We ran r2SCAN shifted to the HSE06 gap on RuAs4 in P-1, #2 and found that its refractive index for 589 nm light polarised at an angle of 37° to the b-axis is 4.66, its principal refractive index at 589 nm (27° from a) is 5.07 and its RI at 589 nm (21° from the c axis) is 5.43.
When CaAgSn2 in P4/mmm, #123 is calculated with r²SCAN, the imaginary dielectric function ε_2 (interband only) at 0.5 eV is 68, the imaginary dielectric function ε_2 (interband only) at 0.75 eV is 66, the imaginary dielectric function ε_2 (interband only) at 1 eV is 33, the imaginary dielectric function ε_2 (interband only) at 1.25 eV is 25, the imaginary dielectric function ε_2 (interband only) at 1.5 eV is 19 and the imaginary dielectric function ε_2 (interband only) at 2 eV is 15.